## rhodium aluminide in Pm-3m, randomly distributed substitutional Cl on Rh sites, concentration 24% on the rhodium sublattice, 11.8 per 100 sites overall
GGA-PBEsol results
remark: the lattice partly rebuilt itself on relaxing; a cell changed shape, which a film might not allow; not fully relaxed
minimum interatomic distance r_min for Cl-Cl pairs: 2.69 angstrom
d_min(Cl–Rh): 2.32 angstrom
d_min(Cl–Al): 2.21 angstrom
minimum interatomic distance r_min for Rh-Rh pairs: 2.75 angstrom
d_min(Rh–Al): 2.33 angstrom
minimum interatomic distance r_min for Al-Al pairs: 2.56 angstrom